Calculated properties

TASK predicts that H at an S vacancy near the interface of hexagonal BN with monolayer MoS2 (defect depth 1.5 Å from interface 1, host monolayer MoS2) (remark: one site in one model; shallow levels aren't counted; includes a wider rearrangement of the stack) has a thermodynamically stable charge state for a Fermi energy at the VBM of single-layer MoS2 of 1 e and a q_stable (E_F = E_CBM of monolayer MoS2) of -1 e.

HSE06+D3(BJ) predicts that a Mo vacancy near the interface of amorphous HfO2 on monolayer MoS2 (3.1 Å into the monolayer MoS2 from interface 2, at a site bonded to 6 S) (remark: one site in one model; shallow levels aren't counted; the carrier is trapped on other atoms nearby; a broken-symmetry spin state) has a thermodynamically stable charge state for a Fermi energy at the VBM of single-layer MoS2 of 4 e and a q_stable (E_F = E_CBM of monolayer MoS2) of -2 e.